Simulation summary

a-InGaZnO$_{4}$ model prepared by cooling at 270 K/ps, O atom (bonded to 1 In, 1 Ga and 1 Zn; 2.55 Å from the defect) at interstitial H (charge -1; as H on metal; nearest metals Ga at 1.6 Å, Zn at 2.3 Å, Zn at 2.5 Å, In at 3.1 Å and Ga at 3.1 Å) by HSE06 on r2SCAN geometries (remark: such values missed their lab check; a learned potential made the glass; usually not the lowest form at this charge; the sign means little, as η is near 1) -> oxygen-17 quadrupolar coupling C_Q -3.92 MHz